Task: estimate the SevenNet-0 (machine-learned potential) result for LiCa4P3N6 (space group Im-3m).
Answer: K_0 67 GPa

Q: What does rVV10 give for TaF2Cl2 (space group P2/c) (at 4.5 GPa)?
A: The wavenumber of the lowest-lying optical phonon at the Brillouin zone centre (negative if imaginary) is 71.53 cm-1.

Q: What does DFT (PBEsol) give for AgCu2Al3 (space group P-3m1)?
A: The volume is 14 Å³/atom.

Q: What does r²SCAN+D4 give for NaSrAlH6 (space group F-43m) (+1.5% shear strain between [001] and [110]) (remark: without LO-TO splitting)?
A: The highest-frequency Γ mode without LO–TO splitting is 1590 cm-1.

Q: What does vdW-DF-cx give for SnCu (space group R-3m)?
A: The E_f is 0.1 eV per atom.

Q: What does hybrid DFT (HSE06) give for Rb2InScS4 (space group P-3m1)?
A: The calculated band-gap energy is 3.1 eV.

Q: What does hybrid DFT (HSE06) give for WP (space group P6_3/mmc) (initialized in the wurtzite phase) (remark: doubtful: it includes the strain energy of another functional's geometry)?
A: The E_f is 0.4 eV per atom.

Task: estimate the PET-OMAD-S (machine-learned potential) result for Zr4Bi3AsSe4 (space group Cm).
Answer: E_f -0.9 eV per atom